DFT results

Task: estimate the PBEsol ΔSCF on HSE06 geometries result for a Si atom (bonded to 3 O at 1.61 to 1.67 Å and 1 Si at 2.37 Å; 1.1 Å from the defect's centre; 2.1 Å into the amorphous SiO2 from the interface) at an O vacancy (charge -2; 2.0 Å into the amorphous SiO2 from the interface) in a stack of SiO₂ film on (11-20)-oriented 4H-SiC (remark: atoms' shifts narrowly missed their lab check; one small model of the interface; its carriers may lie in a trap of the stack's own; the defect has rebonded away from its first site; the frozen core made Si's shifts 12% too large in test molecules; not converged with the cell's size).
Answer: Si 2p core-level shift (CLS) referenced to the same atom in the defect-free cell -2.56 eV and initial-state component of the Si 2p CLS vs. the same atom in the defect-free cell -2.25 eV

Task: estimate the HSE06 on r²SCAN+rVV10 geometries result for Er:Hf₀.₅Zr₀.₅O₂ in the antipolar Pbca phase, 6.25 cation% Er, with compensating V_O on 1.56% of O sites (clamped to the polar phase's (001) plane at 0% biaxial strain, in its own lowest orientation, one quasi-random Hf15Zr15Er2O63 cell) (remark: not checked against measurements).
Answer: ΔE relative to the polar Pca2_1 film -6.0 meV per formula unit

Task: estimate the DD-PBE0 result for V_O in a-In₂O₃ (180-atom sample no. 2) (remark: a learned potential made the glass; not checked against measurements; corrected for the glass's own relaxation).
Answer: activation energy for long-range migration out of the deepest trap site, charge +2 1.34 eV

Task: estimate the r2SCAN result for a nearest-neighbor C_O–V_O pair in monoclinic hafnium oxide in No. 14 (on the O site with 3 Hf neighbours at a mean 2.08 Å and the O site with 3 Hf neighbours at a mean 2.08 Å, net spin 1 μB at charge +3 and 0 μB at charge +2, in a metastable form at charge +2) (remark: it has rearranged away from the named sites; one charge is never the lowest (negative U); such energies were too low in their lab check).
Answer: vertical emission energy for radiative capture of an electron by the defect in charge state +3 1.43 eV and vertical photoionization energy for electron emission from charge state +2 3.69 eV

Task: estimate the harmonic transition-state theory on optB88-vdW//rev-vdW-DF2 result for the reaction Ni(CH2CHCH2)(Cp)* → Ni(Cp)* + CH2CHCH2* on Ni-terminated δ-Ni2Si(100) (axes b < a < c) precovered with 5.7 CH3 per nm² (1.05 nm² cell) (remark: the same calculation in rev-vdW-DF2 missed its lab check on clean surfaces' barriers; the layer rearranges into a higher form than its reference, and a lower one may exist; may be too fast, as any rise to the separated fragments isn't counted).
Answer: decadic logarithm of the forward rate coefficient in s⁻¹ at 200 °C 0.0, decadic logarithm of the forward rate coefficient in s⁻¹ at 300 °C 2.2, decadic logarithm of the forward rate coefficient in s⁻¹ at 400 °C 3.7 and log10 of the reactive sticking coefficient at 300 °C, neglecting site blocking by the layer -8.1

Task: estimate the r2SCAN result for Pdᵢ in zirconium (Zr) in No. 194.
Answer: Pd site moment, m(Pd) 0 μB, relaxation volume ΔV_rel 17.2 Å3 and d_min(Pd-Zr) 2.52 Å

Q: What does transition-state theory on rev-vdW-DF2//r²SCAN+rVV10 give for the etch step (*N)3SiF + H(g) → (*N)2SiHF + *N• (H• breaking the Si-N back bond, from the Si side) on amorphous Si3N4 with 4.3 F and 4.3 NH per nm² (at a site with one Si that starts bonded to F at 1.58, N at 1.73, N at 1.77 and N at 1.80 Å, whose 1.80 Å bond breaks, 1.16 nm² cell) (remark: r2SCAN+rVV10 missed its lab check on barriers; a lower path may exist; its edge-sharing tetrahedra may be unusually reactive; one patch of a glass that a learned potential made; one site of one small amorphous model; semilocal DFT tends to lower or remove radicals' barriers; the surface is metastable, as it has a lower form)?
A: The decadic logarithm of the barrier-crossing frequency per vacant site in s⁻¹ from the gas at 1 Torr and 25 °C is 0.7, the decadic logarithm of the barrier-crossing frequency per vacant site in s⁻¹ from the gas at 1 Torr and 250 °C is 2.5, the decadic logarithm of the barrier-crossing frequency per vacant site in s⁻¹ from the gas at 1 Torr and 600 °C is 3.4, the log10 of the elementary-step rate constant in s⁻¹ from the adsorbed state at T = 25 °C is 5.1 and the log10 of the elementary-step rate constant in s⁻¹ from the adsorbed state at T = 250 °C is 8.5.

Q: What does r2SCAN give for Cl substituting for Si at the coincidence interface of tetragonal MoSi2(110) with Ru(0001) (one solute atom per 1.24 nm², matched at 7:19 surface cells, rotated by 4.2°, Ru strained by 1.6% and 1.3%) (remark: this method missed its lab check; an idealized interface, with no sites tried inside the Ru; the conductor would break within itself first)?
A: The solute-induced change in the work of separation per solute atom in the Rice-Wang model, solute on the Ru side after fracture (negative = embrittling) is -3.56 eV and the ΔW_sep (solute on the Ru fracture surface) is -0.46 J m⁻².

Task: estimate the HSE06 on r²SCAN geometries result for antimony-doped In₂O₃ (Ia-3) containing 9.5×10²⁰ cm⁻³ of substitutional Sb_In (3.12% of that sublattice) (periodic array of neutral dopants, site beside 6 O, at the undoped r2SCAN lattice, site symmetry -3, no spin-orbit coupling) (remark: not checked against measurements; another form is close in energy, and other methods may prefer it).
Answer: Fermi level position above the conduction band edge of the undoped host in the rigid-band approximation (RBA) at the same electron count 1.708 eV and Fermi-level density of states N(E_F) for the same number of electrons in rigid host bands 2.3e+21 per eV per cm³

Q: What does r²SCAN+rVV10 with HSE06 band edges give for Mnᵢ in arsenic triselenide (As₂Se₃) in No. 12 (in the growth that favours it most, with chemical potentials relative to the elements of -1.78 eV for Mn) (remark: a lower state may be missing; the defect may not keep this charge in a larger cell; not checked against measurements)?
A: The formation energy at the VBM for charge state -3 is 5.42 eV.

Q: What does r2SCAN give for a Zn atom (neighbours O at 1.90, 1.91 and 1.94 Å; nearest metal In at 2.97 Å; 3.68 Å from the defect) at interstitial H (charge +1; as a hydroxyl; nearest metals Ga at 2.4 Å, In at 2.6 Å, In at 2.7 Å, Zn at 2.8 Å and In at 3.0 Å) in amorphous In-Ga-Zn oxide (In:Ga:Zn = 3:1:1) (remark: such values missed their lab check; a learned potential made the glass)?
A: The ⁶⁷Zn quadrupolar coupling constant C_Q is 48.1 MHz and the η_Q is 0.16.

Q: What does r²SCAN molecular dynamics give for a recoiling N atom in gallium nitride (GaN) in No. 186 (wurtzite structure, bonded to 4 Ga, 192-atom cell at 0 K, kicked along [-0.37 1 -0.63 0.32], 20° from pointing at a bonded neighbour, on a line that passes 0.7 Å from the Ga atom 1.8 Å ahead, one trajectory after a recoil of 29.7 eV) (remark: may depend on the k-points and the cell's size)?
A: The E_pot(t = 293.3 fs) − E_pot(perfect crystal) is 17.48 eV and the E_pot(t = 438.9 fs) − E_pot(perfect crystal) is 15.05 eV.

Q: What does BEEF-vdW on rev-vdW-DF2 geometries give for an ordered monolayer of the alkene C14H28 (Ge-H* + R-CH=CH2 → Ge-CH2CH2R*, R = dodecyl) on hydrogen-terminated germanium (111) surface with a single hydrogen atom on every outermost germanium atom (3.61 molecules per nm², 1 per cell) (remark: not checked against measurements)?
A: The monolayer formation energy per molecule from the uncoated substrate and the vapor (negative values favorable) is -1.84 eV.

Q: What does HSE06-D3(BJ)//r²SCAN+rVV10 give for the ligand transfer F* + Hhfac → hfac* + HF, which hands hfac to a top Ca atom (originally bonded to 7 F) on CaF2(111) (1.52 nm² cell) (remark: r2SCAN+rVV10 missed its lab check on barriers; a lower path may exist; no saddle was found)?
A: The forward activation barrier starting from the adsorbed reactant is 0.91 eV.

Q: What does PBE0-D3(BJ)/SMD//B3LYP-D4 give for the aqueous Si(OH)₃-OSiH₃ + H₃PO₄ reaction (Si–O cleavage, SiO₂ cluster model) (1 further explicit water, etchant at 1 mol/L, associative path) (remark: this method missed its lab check)?
A: The Δ‡G at 25 °C (greatest increase from the reactants or any preceding local minimum) is 71.1 kJ mol⁻¹ and the common logarithm of the transition-state theory (TST) rate per bond per second in 1 molar etchant at 25 °C is 0.3.

Q: What does HSE06 give for Caᵢ in hexagonal lanthanum oxide in No. 164 (in the lowest form on its migration path) (remark: not checked against measurements)?
A: The lowest eigenvalue of the elastic dipole tensor in charge state +2, with the Fermi level at the VBM (positive for lattice expansion) is 9.5 eV, the median eigenvalue of P_ij for q = +2 and E_F = E_v (positive = lattice expansion) is 9.5 eV and the largest principal value of the elastic dipole tensor in charge state +2 with the Fermi level at the VBM (positive for lattice expansion) is 12.9 eV.